Crystal; Case; Functional; Remark; EB(Ga 2p) − ⟨EB(Ga 2p, defect-free film)⟩ [eV]
amorphous Ga-Zn oxide (Ga:Zn = 5:1); "Ga atom (with a share of the trapped electrons; neighbours O at 1.85, 1.90 and 1.92 Å; nearest metal Ga at 2.45 Å; 1.62 Å from the defect) at an O vacancy with one H 2.1 Å away (charge -1; as H on metal; the missing O was bonded to 3 Ga; the metals nearest to the vacant site are Ga at 1.5 Å, Ga at 1.6 Å, Ga at 2.1 Å, Ga at 3.2 Å and Zn at 3.3 Å)"; r2SCAN ΔSCF; "not checked against measurements; a learned potential made the glass; metals trap two of the electrons; without the cell's charged background, about 0.2 eV higher per unit of positive charge"; -0.41
amorphous oxide with a metal composition of In:Ga:Zn = 3:2:1; "Ga atom (neighbours O at 1.82, 1.88 and 1.94 Å; H at 1.52 Å; nearest metal Zn at 2.77 Å; 1.52 Å from the defect) at an O vacancy holding one H (charge -1; as H on metal; the missing O was bonded to 1 In, 1 Ga and 1 Zn; nearest metals In at 1.7 Å, Ga at 1.8 Å, Ga at 2.7 Å, Ga at 3.1 Å and In at 3.7 Å)"; r2SCAN ΔSCF; "not checked against measurements; a learned potential made the glass; metals trap two of the electrons, and in HSE06 such forms are almost never as stable as charge +1; includes a lasting rearrangement of the glass; without the cell's charged background, about 0.2 eV higher per unit of positive charge"; 0.05